Calculated properties

formula & space group & functional & result \\
\hline
C2HoKO6 & C2/c & r²SCAN & effective hole mass 12° away from the [101] direction 2.1 m0; m_h* along b 2.7 m0; effective hole mass m_h parallel to [10−1] 14 m0 \\
C5H4AgN2O6Re & P2_1/c & r2SCAN+rVV10 & m_h at 7° to [001] 1.3 m0; hole mass 7° off the bc-plane normal 6.4 m0 \\
C9H11ClN2O & P-1 & r2SCAN+rVV10 & hole effective mass at 13 degrees from the crystallographic a direction 1.2 m0; effective hole mass 13° away from the [011] direction 1.9 m0 \\
ZnV2S4 & Ima2 & r²SCAN & hole eff. mass (a direction) 4.5 m0; hole mass parallel to the c-axis 4.6 m0; m_h* along b 13 m0 \\